Computed values

| Crystal | Space group | Theory | Alloy formation enthalpy from the R-3m parent compounds Cs5CuSb2 and Rb5CuSb2 [meV/atom] | Directionally averaged hole effective mass (harmonic mean) [m₀] |
|---|---|---|---|---|
| Cs4RbCuSb2 (cesium rubidium copper antimonide) | R-3m, No. 166 | PBEsol | 14.94 | 0.846 |